Simulation summary

An O atom (bonded to 1 In, 1 Ga and 1 Zn; 3.82 Å from the defect) at interstitial H (charge -1; as H on metal; nearest metals In at 1.8 Å, Ga at 2.8 Å, In at 3.1 Å, In at 3.1 Å and Zn at 3.2 Å) in low-density a-InGaZnO4 (ρ = 4.75 g/cm³) was studied in LAK on r2SCAN geometries (remark: such values missed their lab check; a learned potential made the glass; usually not the lowest form at this charge), where its C_Q(¹⁷O) equals 3.01 MHz.